{"compound": "Ge3O8Zn2", "system": "(100) film, about 10 Å thick (on the ordered crystal's own axes), with Mg for the outermost Zn", "method": "r2SCAN", "computed band gap [eV]": 3.38}
{"compound": "KCuS", "space_group": "P63/mmc", "system": "Ba substituting for K, 1 in 8", "method": "PBEsol", "remark": "doubtful", "total spin magnetic moment of the cell [Bohr magnetons]": 0.110, "largest atomic spin magnetic moment [Bohr magnetons]": 0.018}
{"compound": "In6Sn", "space_group": "R-3", "method": "PBEsol", "ΔE_f [eV atom⁻¹]": 0.01}
{"compound": "La2Ir3NiP4", "space_group": "P-4m2", "system": "neutral P-on-Ni antisite, 40-atom cell, from the pure elements", "method": "vdW-DF-C09", "remark": "doubtful: it includes the strain energy of another functional's geometry", "energy of formation [eV]": 0.49}
{"compound": "InAsO4 (indium orthoarsenate)", "space_group": "I41/amd, tetragonal", "system": "(110) slab, 9.7 Å film", "method": "WC", "remark": "doubtful: it includes the strain energy of another functional's geometry", "surface energy σ [J m-2]": 0.69}
{"compound": "chromium titanium tungsten carbide Cr2Ti2WC5", "space_group": "R-3m, rhombohedral", "method": "PBEsol", "N(E) within ~0.4 eV of E_F [states/eV per atom]": 0.513, "spin polarization around the Fermi energy [%]": 19.72, "largest atomic spin magnetic moment [Bohr magnetons]": 1.060}
{"compound": "ordered InSiTe0.5S2.5", "system": "sheet", "method": "HSE06", "remark": "doubtful", "conduction-band effective mass [m_0]": 0.58}
{"compound": "intermetallic Pd9CuSn2", "space_group": "P4/mmm, tetragonal", "system": "In substitutional on Pd (InPd) (site 1 of 4), 1 in 18", "method": "HISS", "N(E) within ~0.4 eV of E_F [states/eV per atom]": 0.287}
{"compound": "intermetallic Zr3Pd2Zn7", "space_group": "C2/m, monoclinic", "method": "r2SCAN", "a-axis length [Å]": 8.952, "length of lattice vector b [Å]": 5.168, "c [Å]": 8.891}
{"compound": "ordered Mo0.5W0.5PdPt", "space_group": "Pmm2, orthorhombic", "method": "PET-OMat-S (machine-learned potential)", "ΔE_f [eV atom⁻¹]": -0.26}
{"compound": "Ga4NP3", "space_group": "R3m, rhombohedral", "system": "Si substitutional on P (SiP) (site 2 of 3), 1 in 12", "method": "HSE06", "computed ε(lowest unoccupied) − ε(highest occupied) [eV]": 0.000}
{"compound": "CoPSe (cobalt phosphoselenide)", "space_group": "Pca21, orthorhombic", "system": "(010) slab, 11.1 Å film", "method": "PBEsol", "surface energy σ [J m-2]": 0.97}
{"compound": "cobalt chromium selenide CoCr2Se4", "space_group": "C2/m, monoclinic", "system": "(001) slab, 16.3 Å film", "method": "PBEsol", "surface energy σ [J m-2]": 1.29}
{"compound": "strontium zinc germanide SrZn2Ge2", "space_group": "P4/nmm, tetragonal", "system": "(100) slab, 8.7 Å film", "method": "r2SCAN+SOC", "electron work function [eV]": 3.79}
{"compound": "ordered ZrFe4Si1.5Ge0.5", "space_group": "Amm2, orthorhombic", "method": "HSE06", "remark": "doubtful", "enthalpy of mixing ΔH_mix from the P42/mnm end members ZrFe4Si2 and ZrFe4Ge2 [meV per atom]": 0.455}
{"compound": "intermetallic ZrTiZnGa", "space_group": "I-4m2, tetragonal", "system": "vanadium substitutional on Zr, 1 in 8", "method": "r2SCAN+SOC", "N(E) within ~0.4 eV of E_F [states/eV per atom]": 0.719}